Computed values

Mg2Pd4CdTl in Pbam, (201) surface / RPBE (remark: on (201), next to Pd) / activation barrier E_a for dissociating gaseous H2 on the surface, calculated with the RPBE functional 0.312 eV / RPBE energy of the H2 dissociation transition state relative to the gas-phase molecule and clean surface 0.31 eV / E_ads(dissociated H2, adjacent fragments, RPBE) -0.26 eV
TiLuSi(0 0 1) surface in P4/nmm, No. 129 / RPBE (remark: on (001), next to Lu and Si) / activation barrier E_a for dissociating gaseous H2 on the surface, calculated with the RPBE functional 0.429 eV / RPBE energy of the H2 dissociation transition state relative to the gas-phase molecule and clean surface 0.43 eV / E_ads(dissociated H2, adjacent fragments, RPBE) -0.09 eV
La2SnAs in Cmcm, (111) surface / RPBE (remark: on (111), next to La and Sn) / activation barrier E_a for dissociating gaseous H2 on the surface, calculated with the RPBE functional 0.347 eV / RPBE energy of the H2 dissociation transition state relative to the gas-phase molecule and clean surface 0.35 eV / E_ads(dissociated H2, adjacent fragments, RPBE) 0.19 eV
GaAs(1 1 0) surface / RPBE (remark: on (110), next to As and Ga) / activation barrier E_a for dissociating gaseous H2 on the surface, calculated with the RPBE functional 1.11 eV / RPBE energy of the H2 dissociation transition state relative to the gas-phase molecule and clean surface 1.11 eV / E_ads(dissociated H2, adjacent fragments, RPBE) 0.17 eV
Ga2Mn6N(0 0 1) surface in P4/mmm, No. 123 / RPBE (remark: on the Mn2N side of (001), next to Mn) / activation barrier E_a for dissociating gaseous H2 on the surface, calculated with the RPBE functional 0.31 eV / RPBE energy of the H2 dissociation transition state relative to the gas-phase molecule and clean surface 0.31 eV / E_ads(dissociated H2, adjacent fragments, RPBE) -0.01 eV
Y4C5(1 1 0) surface in Pbam, No. 55 / RPBE (remark: on (110), nearest to Y) / activation barrier E_a for dissociating gaseous H2 on the surface, calculated with the RPBE functional 0.15 eV
Fe7W6 mu phase(0001) surface / the study of a molecule's splitting in DFT (RPBE, on a path from the gas that only a learned potential relaxed) (remark: on the W side of (0001)) / activation barrier E_a for dissociating gaseous H2 on the surface, calculated with the RPBE functional 0.00 eV